Within r²SCAN, silver gallium sulfide (AgGa5S8) (P-42m, no. 111) is found to have a maximum directional lattice thermal conductivity at room temperature from the Boltzmann transport equation with r2SCAN of 5.30 W/(m K), a κL (avg., isotopically pure, 300 K, r2SCAN-BTE) of 4.04 W/(m K), a 4ph scattering rate Γ_4ph normalised by the total rate for heat-carrying modes at room temperature (BTE with r2SCAN force constants) of 14.3 %, a κ-weighted median phonon MFP (r2SCAN, BTE, 300 K) of 30.3 nm, a κph,a (300 K, r2SCAN BTE) of 5.30 W/(m K) and a κ_lat,b (300 K, BTE, r2SCAN) of 5.30 W/(m K).

Mg2BeSi3P6 (I-42d, no. 122) (temperature: 300) was studied in r²SCAN, where its maximum directional lattice thermal conductivity at room temperature from the Boltzmann transport equation with r2SCAN equals 23.71 W/(m K), its κL (avg., isotopically pure, 300 K, r2SCAN-BTE) equals 22.70 W/(m K), its 4ph scattering rate Γ_4ph normalised by the total rate for heat-carrying modes at room temperature (BTE with r2SCAN force constants) equals 6.0 %, its κ-weighted median phonon MFP (r2SCAN, BTE, 300 K) equals 225.3 nm, its κph,a (300 K, r2SCAN BTE) equals 23.71 W/(m K) and its κ_lat,b (300 K, BTE, r2SCAN) equals 23.71 W/(m K).

Within r²SCAN, Y2S3 (C2/m) (temperature: 300) is found to have a maximum directional lattice thermal conductivity at room temperature from the Boltzmann transport equation with r2SCAN of 6.88 W/(m K), a κL (avg., isotopically pure, 300 K, r2SCAN-BTE) of 4.25 W/(m K), a 4ph scattering rate Γ_4ph normalised by the total rate for heat-carrying modes at room temperature (BTE with r2SCAN force constants) of 6.6 %, a κ-weighted median phonon MFP (r2SCAN, BTE, 300 K) of 46.4 nm, a κph,a (300 K, r2SCAN BTE) of 2.96 W/(m K) and a κ_lat,b (300 K, BTE, r2SCAN) of 6.88 W/(m K).

NaCaTi2W2Co4GeAs5 (Pm, no. 6) was studied in r²SCAN, where its maximum directional lattice thermal conductivity at room temperature from the Boltzmann transport equation with r2SCAN equals 11.01 W/(m K).

palladium platinum sulfide (PdPt4S5) (P42/mmc, no. 131) (temperature: 300) was studied in r²SCAN, where its maximum directional lattice thermal conductivity at room temperature from the Boltzmann transport equation with r2SCAN equals 52.99 W/(m K), its κL (avg., isotopically pure, 300 K, r2SCAN-BTE) equals 47.14 W/(m K), its 4ph scattering rate Γ_4ph normalised by the total rate for heat-carrying modes at room temperature (BTE with r2SCAN force constants) equals 9.0 %, its κ-weighted median phonon MFP (r2SCAN, BTE, 300 K) equals 147.1 nm, its κph,a (300 K, r2SCAN BTE) equals 52.99 W/(m K) and its κ_lat,b (300 K, BTE, r2SCAN) equals 52.99 W/(m K).

lanthanum praseodymium tin oxide (La3PrSn4O14) (R-3m, no. 166) (temperature: 300) was studied in r²SCAN, where its maximum directional lattice thermal conductivity at room temperature from the Boltzmann transport equation with r2SCAN equals 6.59 W/(m K), its κL (avg., isotopically pure, 300 K, r2SCAN-BTE) equals 5.82 W/(m K), its 4ph scattering rate Γ_4ph normalised by the total rate for heat-carrying modes at room temperature (BTE with r2SCAN force constants) equals 8.0 %, its κ-weighted median phonon MFP (r2SCAN, BTE, 300 K) equals 62.4 nm, its κph,a (300 K, r2SCAN BTE) equals 5.41 W/(m K) and its κ_lat,b (300 K, BTE, r2SCAN) equals 5.41 W/(m K).

ordered Ta0.5Nb0.5O2 (C2/m, no. 12) was studied in r²SCAN, where its maximum directional lattice thermal conductivity at room temperature from the Boltzmann transport equation with r2SCAN equals 14.79 W/(m K).

Ag2BeGeTe4 (I-4) (temperature: 300) was studied in r2SCAN+rVV10, where its maximum directional lattice thermal conductivity at room temperature from the Boltzmann transport equation with r2SCAN equals 1.72 W/(m K), its κL (avg., isotopically pure, 300 K, r2SCAN-BTE) equals 1.62 W/(m K), its 4ph scattering rate Γ_4ph normalised by the total rate for heat-carrying modes at room temperature (BTE with r2SCAN force constants) equals 22.8 %, its κ-weighted median phonon MFP (r2SCAN, BTE, 300 K) equals 40.2 nm, its κph,a (300 K, r2SCAN BTE) equals 1.72 W/(m K) and its κ_lat,b (300 K, BTE, r2SCAN) equals 1.72 W/(m K).

Within r2SCAN+rVV10, lead bismuth selenide (Pb7Bi4Se13) (C2/m, no. 12) is found to have a maximum directional lattice thermal conductivity at room temperature from the Boltzmann transport equation with r2SCAN of 0.94 W/(m K).

Ge13Te10S3 (R3, no. 146) (temperature: 300) was studied in r2SCAN+rVV10, where its maximum directional lattice thermal conductivity at room temperature from the Boltzmann transport equation with r2SCAN equals 1.73 W/(m K), its κL (avg., isotopically pure, 300 K, r2SCAN-BTE) equals 1.45 W/(m K), its 4ph scattering rate Γ_4ph normalised by the total rate for heat-carrying modes at room temperature (BTE with r2SCAN force constants) equals 7.5 %, its κ-weighted median phonon MFP (r2SCAN, BTE, 300 K) equals 24.0 nm, its κph,a (300 K, r2SCAN BTE) equals 1.73 W/(m K) and its κ_lat,b (300 K, BTE, r2SCAN) equals 1.73 W/(m K).

Cu2ZnSiTe4 (I-4, no. 82) (temperature: 300) was studied in r²SCAN, where its maximum directional lattice thermal conductivity at room temperature from the Boltzmann transport equation with r2SCAN equals 7.81 W/(m K), its κL (avg., isotopically pure, 300 K, r2SCAN-BTE) equals 7.96 W/(m K), its 4ph scattering rate Γ_4ph normalised by the total rate for heat-carrying modes at room temperature (BTE with r2SCAN force constants) equals 13.5 %, its κ-weighted median phonon MFP (r2SCAN, BTE, 300 K) equals 129.9 nm, its κph,a (300 K, r2SCAN BTE) equals 7.81 W/(m K) and its κ_lat,b (300 K, BTE, r2SCAN) equals 7.81 W/(m K).

Within r²SCAN, calcium mercury antimonide (Ca3Hg3Sb4) (I-43d, no. 220) (temperature: 300) is found to have a maximum directional lattice thermal conductivity at room temperature from the Boltzmann transport equation with r2SCAN of 0.26 W/(m K), a κL (avg., isotopically pure, 300 K, r2SCAN-BTE) of 0.27 W/(m K), a 4ph scattering rate Γ_4ph normalised by the total rate for heat-carrying modes at room temperature (BTE with r2SCAN force constants) of 23.7 %, a κ-weighted median phonon MFP (r2SCAN, BTE, 300 K) of 3.2 nm, a κph,a (300 K, r2SCAN BTE) of 0.26 W/(m K) and a κ_lat,b (300 K, BTE, r2SCAN) of 0.26 W/(m K).

ZnSb2 (P21/c) (temperature: 300) was studied in r2SCAN+rVV10, where its maximum directional lattice thermal conductivity at room temperature from the Boltzmann transport equation with r2SCAN equals 8.73 W/(m K), its κL (avg., isotopically pure, 300 K, r2SCAN-BTE) equals 6.70 W/(m K), its 4ph scattering rate Γ_4ph normalised by the total rate for heat-carrying modes at room temperature (BTE with r2SCAN force constants) equals 12.1 %, its κ-weighted median phonon MFP (r2SCAN, BTE, 300 K) equals 140.4 nm, its κph,a (300 K, r2SCAN BTE) equals 5.73 W/(m K) and its κ_lat,b (300 K, BTE, r2SCAN) equals 5.64 W/(m K).

Within r²SCAN, ordered CdSe0.75S0.25 (P63mc, no. 186) is found to have a maximum directional lattice thermal conductivity at room temperature from the Boltzmann transport equation with r2SCAN of 7.41 W/(m K).

platinum iridium sulfide (Pt3IrS8) (P2/m, no. 10) (temperature: 300) was studied in r²SCAN, where its maximum directional lattice thermal conductivity at room temperature from the Boltzmann transport equation with r2SCAN equals 68.33 W/(m K), its κL (avg., isotopically pure, 300 K, r2SCAN-BTE) equals 33.59 W/(m K), its 4ph scattering rate Γ_4ph normalised by the total rate for heat-carrying modes at room temperature (BTE with r2SCAN force constants) equals 5.7 %, its κ-weighted median phonon MFP (r2SCAN, BTE, 300 K) equals 140.1 nm, its κph,a (300 K, r2SCAN BTE) equals 23.76 W/(m K) and its κ_lat,b (300 K, BTE, r2SCAN) equals 68.33 W/(m K).

Within r2SCAN+rVV10, titanium cobalt tin telluride (Ti2Co2SnTe) (P-4m2, no. 115) (temperature: 300) is found to have a maximum directional lattice thermal conductivity at room temperature from the Boltzmann transport equation with r2SCAN of 21.01 W/(m K), a κL (avg., isotopically pure, 300 K, r2SCAN-BTE) of 21.43 W/(m K), a 4ph scattering rate Γ_4ph normalised by the total rate for heat-carrying modes at room temperature (BTE with r2SCAN force constants) of 3.3 %, a κ-weighted median phonon MFP (r2SCAN, BTE, 300 K) of 82.7 nm, a κph,a (300 K, r2SCAN BTE) of 21.01 W/(m K) and a κ_lat,b (300 K, BTE, r2SCAN) of 21.01 W/(m K).